PBEsol on r²SCAN geometries predicts that Y on Nb's site in amorphous Ni60Nb40 (mean over sites) (remark: not checked against measurements; a learned potential made the glass; only 1 site gave a value; sites were chosen for an easy hop of the host's atom) has a binding energy to a neighbouring Nb vacancy (positive if they attract) of 0.21 eV and a barrier to hop into a neighbouring Nb vacancy of 0.17 eV. PBEsol on r²SCAN geometries predicts that an Pd atom occupying an Nb site in amorphous NbN (average over sites) (remark: not checked against measurements; a learned potential made the glass; sites were chosen for an easy hop of the host's atom) has a binding energy to a neighbouring Nb vacancy (positive if they attract) of -0.27 eV.